DFT results

## Zr3PtC in Pnma, (121) surface
r²SCAN+rVV10 results
E_surf: 2.38 J m⁻²

## Mn3Fe2 in R-3m, (20-25) surface
r2SCAN results
E_vac − EF: 3.99 eV

## CaMg₇Zn₂₄O₃₂ in #1
r²SCANh results
volume: 11.9 Å³ per atom

## Th5Si4 in P41212, (302) surface
r2SCAN results
remark: perhaps lowered by a distortion
E_surf: 1.33 J m⁻²

## RhCd₁₂As₂₃ in #1, (110)-oriented surface
r²SCAN+rVV10 results
remark: may be polar
E_surf: 0.69 J m⁻²

## Bi₁₂NiIn₃O₂₈ in #1
r2SCAN results
D_calc: 8.78 g/cm^3
energy above the lowest-energy combination of other phases: 51 meV atom⁻¹
E_coh: 3.93 eV per atom

## thortveitite-type cadmium pyrovanadate, (110)-oriented surface
HSE06, as a correction to r²SCAN results
electron affinity χ calculated with HSE06: 4.02 eV
ionisation potential at the HSE06 level: 8.12 eV

## La₃Sn₄ in #63, (114)-oriented surface
r2SCAN results
E_surf: 0.78 J m⁻²

## La₅Bi₄Se in #71, (010)-oriented surface
r2SCAN results
H adsorption energy (r2SCAN): -0.31 eV
DFT-r2SCAN NH₂ adsorption energy: -1.22 eV
difference in adsorption energy (H minus NH₂) at the r2SCAN level: 0.90 eV

## Fe₃Co₄Ge in #229
r2SCAN results
largest local moment: 3.12 μB
volume magnetization μ0M: 1.97 T
abs((N_↑ − N_↓)/(N_↑ + N_↓)) at EF: 14 %
ferromagnetic stabilization energy relative to the lowest competing magnetic order: 194 meV per magnetic atom

## HfSnO₄ in #13
G₀W₀@r²SCAN (with r²SCAN's spin-orbit coupling added) results
calculated minimum direct gap minus fundamental gap from G0W0 with spin-orbit coupling: 0.06 eV

## NdMgGa in #189
r2SCAN results
E_f: -0.56 eV per atom